Computed values

[DFT (PBEsol)] In4Ga2AlP7 (space group R3m), neutral Al-on-Ga antisite (site 1 of 2), 42-atom cell, from the pure elements: formation energy E_f = -0.38 eV
[DFT (PBEsol)] ZnPt5Ta4 (space group No. 123), Pd-on-Pt substitution (site 1 of 3), 10% Pd substitution: density of electronic states g(E) within roughly 0.4 eV on either side of the Fermi level = 0.509 states/eV per atom
[SG4] Y2Zn6Ge3 (space group P-62m), (10-10) surface, 12.9 Å film: calculated band gap Eg = 0.00 eV
[MACE-MPA-0 (machine-learned potential)] RhCo3TiMg3 (space group No. 24): polycrystalline transverse sound velocity = 2.926 km s⁻¹, Debye temperature from elastic wave velocities = 403.9 K
[MS-B86bl] Mo2NbTaC2 (space group No. 156), neutral C vacancy (next to 3 Mo and 3 Nb), 24-atom supercell, elemental reference states (remark: doubtful: it includes the strain energy of another functional's geometry): formation energy E_f = 2.31 eV
[DFT (PBEsol)] Ir3Pt (space group P4/mmm), (110) surface, 7.7 Å film: density of electronic states g(E) within roughly 0.2 eV on either side of the Fermi level = 1.281 states/eV per atom
[HSE06 hybrid DFT] In2ZnLa3 (space group No. 123), (110) face, 8.0 Å thick film: density of electronic states g(E) within roughly 0.2 eV on either side of the Fermi level = 0.946 states/eV per atom
[r2SCAN meta-GGA] SrRbCl2Br (space group No. 127), (101) face, 4.7 Å thick film: E_vac − E_VBM = 6.96 eV
[r2SCAN meta-GGA] Al3CuAu2Hf3 (space group No. 157), neutral Al-on-Hf antisite defect, 27-atom supercell, elemental reference states: formation energy E_f = 0.99 eV
[PET-OMat-S (machine-learned potential)] rhombohedral perovskite GaLaO3, Te-on-Ga substitution, sublattice concentration 1/6: ΔE_sub = 4.44 eV
[DFT-LDA] Zr3CN2 (space group No. 187): density of electronic states g(E) within roughly 0.4 eV on either side of the Fermi level = 0.268 states/eV per atom
[r2SCAN meta-GGA] Al4ZnAs4Se (space group No. 160), (11-20) face, 6.0 Å thick film: calculated band gap Eg = 0.72 eV
[rev-vdW-DF2] Ga3In2PSb4 (space group No. 160), (11-20) face, 6.5 Å thick film: calculated band gap Eg = 0.26 eV
[optB88-vdW] AlNb4C2 (space group No. 63): density of electronic states g(E) within roughly 0.4 eV on either side of the Fermi level = 0.434 states/eV per atom
[PET-OMat-S (machine-learned potential)] ScGeSe (space group P4/nmm), (100) surface, 11.0 Å film: γ_surf = 0.96 J m-2
[DFT (PBEsol)] MnSe2O5 (space group No. 15), (001) face, 7.6 Å thick film: electron affinity (EA) = 3.34 eV